When MoS2: monolayer MoS2 with 2 O and 2 H added, and 2 S removed, structure e2e60a is calculated with our DFT code (PBEsol), the energy change from the start is -2.20 eV.

We ran r²SCAN on hexagonal Li$_{2}$KSb in P6$_{3}$/mmc and found that its average volume per atom is 29 Å³/atom.

When the (0001) facet of A-type scandium oxide is calculated with HSE06, with the vacuum from r2SCAN, the ionization potential from the HSE06 hybrid functional is 7.77 eV and the depth of the HSE06 conduction band minimum below the vacuum level is 2.61 eV.

When structure no. 443689 of silicon in the +2 charge state, with addition of 2 aluminum and 1 arsenic and removal of 1 silicon atom(s) is calculated with our DFT code (PBEsol), the energy change from the start is -1.03 eV.

We ran r²SCAN on trigonal PtIrBa$_{2}$ in P$\bar{3}$m1 and found that its formation energy from the elements is -0.5 eV per atom.

As measured, Bi2HgS4 (grumiplucite, C2/m) has a density of 7 g/cm³ (calculated from X-ray cell). When Bi2HgS4 in C2/m is calculated with r2SCAN+rVV10, the ρ$_{calc}$ is 6.46 g/cm³ and the cohesive energy of the solid is 2.93 eV per atom.

We ran r2SCAN+rVV10 on the (10$\bar{1}$4) facet of alpha-lithium gallate in R$\bar{3}$m and found that its surface energy is 1.1 J/m².

We ran BEEF-vdW on trigonal Hf$_{2}$CH in P3m1 and found that its ρ$_{calc}$ is 12.11 g/cm³ and its density of states at the Fermi energy is 0.47 per eV per atom.

When 0.8 µm of In4AsP3, doped to 1e15 cm⁻³ is calculated with diode avalanche simulation with ionisation coefficients from HSE06-matched PBE bands and PBE phonons, the voltage at breakdown is 35.5 V.

We ran r²SCAN on the (110) facet of cubic PbAuAc in F$\bar{4}$3m and found that its surface energy is 0.9 J/m².

When Tb2Mo2C3 in C2/m is calculated with r²SCAN, the ρ$_{calc}$ is 8.67 g/cm³, the energy above the lowest-energy combination of other phases is -55 meV per atom and the density of states at the Fermi energy is 0.22 per eV per atom.

We ran r2SCAN+rVV10 on monoclinic Cd$_{2}$Cs$_{2}$O$_{3}$ in C2/m and found that its formation energy from the elements is -1.3 eV per atom.

When trigonal Hf$_{11}$CaCs$_{2}$N$_{16}$ in P$\bar{3}$m1 (spin polarisation off) is calculated with r²SCAN, the average volume per atom is 16 Å³/atom.

We ran r2SCAN+rVV10 on 1T-germanium ditelluride and found that its ρ$_{calc}$ is 6.40 g/cm³, its energy above the lowest-energy combination of other phases is 128 meV per atom, its cohesive energy of the solid is 2.94 eV per atom and its density of states at the Fermi energy is 0.61 per eV per atom.

We ran r²SCAN on the (001) facet of monoclinic ordered Cs$_{0.5}$Na$_{0.5}$Pd$_{2}$As$_{2}$ in C2/m and found that its surface energy is 0.3 J/m².

When hexagonal Pt$_{3}$Pr$_{5}$ in P6$_{3}$/mcm is calculated with r²SCAN, the formation energy from the elements is -0.9 eV per atom.

When rhombohedral Rb$_{2}$Ca$_{2}$Mg$_{3}$C$_{6}$O$_{18}$ in R$\bar{3}$ is calculated with HSE06+D3, the formation energy from the elements is -2.2 eV per atom.

When 1.45 µm of Al3GaSb4, doped to 1e15 cm⁻³ is calculated with diode avalanche simulation with ionisation coefficients from HSE06-matched PBE bands and PBE phonons, the voltage at breakdown is 37.8 V.

When tetragonal La$_{2}$SrS$_{2}$F$_{4}$ in I4/mmm is calculated with r2SCAN, with faces that PET-OMat relaxed and DFT didn't, the E$_{f}$ of a 5 nm particle (ML-relaxed slabs, no DFT relaxation) is -3.644 eV per atom.

When Si–30% Ge alloy with gallium doping of 10^20 cm⁻³, grown at 900 °C under a hydrogen partial pressure of 10^0 bar and post-annealed at 725 °C is calculated with VASP (PBEsol with hybrid band edges), the log10 p (cm^-3) is 20.00, the log₁₀ solid solubility (cm⁻³) is 19.95 and the supersaturation of the dopant is 0.0254 eV.

When trigonal Hg$_{2}$Ti$_{2}$O in P$\bar{3}$m1 is calculated with r²SCAN, the formation energy from the elements is -1.1 eV per atom.

When tetragonal MoGeSi in P4/nmm is calculated with r²SCAN, the average volume per atom is 14 Å³/atom.

When VV⁰ in 3C-SiC with side Ge and back Sn at (−1, +2, −2)% strain is calculated with VASP (PBE), the longitudinal zero-field splitting is 1488 MHz, the Fermi contact interaction for carbon-13 at C1 is 99.0 MHz and the ¹³C dipolar hyperfine coupling b at C1 is 18.4 MHz.

When the (101) facet of orthorhombic SnCoZr in Pnma is calculated with RPBE, the ΔE_N (RPBE) is -1.27 eV.